Calculated properties

## sanguite (KCuCl3) [P21/c]
r2SCAN+rVV10 shifted to the HSE06 gap results
direct optical absorption onset E_onset at 1 μm⁻¹: 3.00 eV
computed offset of the absorption onset above the band gap: 0.07 eV
direct optical absorption onset E_onset at 10 μm⁻¹: 3.01 eV
direct absorption coefficient at 589 nm: 0.00 per μm
ideal solar cell efficiency η (thickness L = 0.5 μm, direct absorption): 3.6 %

## Na4GeO4 [P-1]
r2SCAN shifted to the HSE06 gap results
direct optical absorption onset E_onset at 1 μm⁻¹: 4.92 eV
computed offset of the absorption onset above the band gap: 0.26 eV
direct optical absorption onset E_onset at 10 μm⁻¹: 5.34 eV
direct absorption coefficient at 589 nm: 0.00 per μm
ideal solar cell efficiency η (thickness L = 0.5 μm, direct absorption): 0.0 %

## CaPtTeO6 [P312]
r2SCAN shifted to the HSE06 gap results
direct optical absorption onset E_onset at 1 μm⁻¹: 4.32 eV
computed offset of the absorption onset above the band gap: 0.23 eV
direct optical absorption onset E_onset at 10 μm⁻¹: 4.54 eV
direct absorption coefficient at 589 nm: 0.00 per μm
ideal solar cell efficiency η (thickness L = 0.5 μm, direct absorption): 0.0 %

## TiP4O12 [C2/c]
r2SCAN shifted to the HSE06 gap results
direct optical absorption onset E_onset at 1 μm⁻¹: 4.30 eV
computed offset of the absorption onset above the band gap: 0.11 eV
direct optical absorption onset E_onset at 10 μm⁻¹: 4.53 eV
direct absorption coefficient at 589 nm: 0.00 per μm
ideal solar cell efficiency η (thickness L = 0.5 μm, direct absorption): 0.0 %